HgMgS₂ (No. 160), neutral missing S atom, lattice site 3a (0 0 0.88), μ_S at the S-rich limit
functional: r2SCAN
formation energy before relaxation: 2.95 eV
Δμ_tot: 0.0 μB

V₂TiBaO₈ (No. 164), neutral missing Ti atom, in the titanium-rich limit
functional: r2SCAN
formation energy before relaxation: 18.31 eV
Δμ_tot: 2 μB

IrLu₆O₁₂ (No. 148), neutral missing Lu atom, in the lutetium-rich limit
functional: r2SCAN
formation energy before relaxation: 14.69 eV
Δμ_tot: 1 μB

Ba2Mo3As3 (P-6m2), neutral Ba vacancy, site 1a at 0 0 0, Ba-rich
functional: r2SCAN
formation energy before relaxation: 2.80 eV
Δμ_tot: 0.0 μB

Cu₂La₂CaO₆ (No. 139), neutral missing Cu atom, in the copper-rich limit
functional: r2SCAN
formation energy before relaxation: 2.58 eV

rhombohedral Bi₂Se₃, neutral missing Se atom, Wyckoff position 6c at (0, 0, 0.21), Se-rich limit
functional: r2SCAN+rVV10
formation energy before relaxation: 2.03 eV
Δμ_tot: 0.0 μB

Sc₇Si₂Te₂ (No. 44), neutral missing Sc atom, lattice site 2a (0 0 0), μ_Sc at the Sc-rich limit
functional: r2SCAN
formation energy before relaxation: 1.63 eV
Δμ_tot: 5.7 μB

AuAgCs₂Cl₆ (No. 139), neutral missing Ag atom, in the silver-rich limit
functional: r2SCAN+rVV10
formation energy before relaxation: 1.83 eV

Cd₄TeSe₃ (No. 215), neutral missing Te atom, in the tellurium-rich limit
functional: r2SCAN+rVV10
formation energy before relaxation: 3.07 eV
Δμ_tot: 0.0 μB

Nb₁₄Ba₄O₂₃ (No. 65), neutral missing O atom, Wyckoff position 4h (0.34, 0, 0.5), in the O-rich limit
functional: r2SCAN
formation energy before relaxation: 6.31 eV

epsilon-V₄Ag₂O₁₁ (No. 12), neutral missing Ag atom, in the silver-rich limit
functional: r2SCAN
formation energy before relaxation: 1.83 eV
Δμ_tot: 1 μB

Fe₅V (No. 123), neutral missing Fe atom, 1d site (0.5, 0.5, 0.5), under Fe-rich conditions
functional: r2SCAN
formation energy before relaxation: 2.67 eV
Δμ_tot: -1.3 μB

Nb₃LiO₈ (No. 14), neutral missing Nb atom, in the niobium-rich limit, 4e position at fractional coordinates 0.25, 0.75, 0.43
functional: r2SCAN
formation energy before relaxation: 19.06 eV
Δμ_tot: 1 μB

Ga₄InSb₅ (No. 160), neutral missing Ga atom, lattice site 3a (0 0 0.6), μ_Ga at the Ga-rich limit
functional: r2SCAN+rVV10
remark: ends as Sb on Ga's site beside a vacancy of Sb
formation energy before relaxation: 2.53 eV

Ti₅Si₄ (No. 62), neutral missing Ti atom, under titanium-rich conditions, 8d position at fractional coordinates 0.16, 0.63, 0.83
functional: r2SCAN
formation energy before relaxation: 3.36 eV
Δμ_tot: 0.0 μB

Mg2Rh5ZnB2 (P4/mbm), neutral B vacancy, B-rich
functional: r2SCAN
formation energy before relaxation: 2.37 eV
Δμ_tot: 0.0 μB

In₄Bi₂S₉ (No. 11), neutral missing In atom, in the indium-rich limit, 2e position at fractional coordinates 0.14, 0.25, 0.68
functional: r2SCAN+rVV10
formation energy before relaxation: 5.98 eV
Δμ_tot: 1 μB

CsBC₃ClF₉ (No. 198), neutral missing F atom, F-rich growth, Wyckoff site 12b at x = 0.01, y = 0.74, z = 0.95
functional: r2SCAN
formation energy before relaxation: 4.52 eV
Δμ_tot: 1 μB

AlTa₄C₃ MAX phase, neutral missing C atom, lattice site 2a (0 0 0), μ_C at the C-rich limit
functional: r2SCAN
formation energy before relaxation: 0.85 eV
Δμ_tot: 0.0 μB

Sr₆CaZrB₆O₁₈ (No. 148), neutral missing B atom, in the boron-rich limit
functional: r2SCAN
formation energy before relaxation: 10.85 eV
Δμ_tot: 1 μB

stannite-type SnZnCu₂S₄, neutral missing Cu atom, in the copper-rich limit
functional: r2SCAN
formation energy before relaxation: 0.76 eV

ZnLaSbO (No. 129), neutral missing O atom, in the oxygen-rich limit
functional: r2SCAN
formation energy before relaxation: 6.54 eV
Δμ_tot: 0.1 μB

ZnMgSe₂ (No. 31), neutral missing Mg atom, in the magnesium-rich limit
functional: r2SCAN+rVV10
formation energy before relaxation: 5.56 eV
Δμ_tot: 2 μB

Y₂CuS₂O₁₄Te₂ (No. 2), neutral missing O atom, 2i site at (0.14, 0.74, 0.94), O-rich conditions
functional: r2SCAN
formation energy before relaxation: 2.99 eV
Δμ_tot: 0.0 μB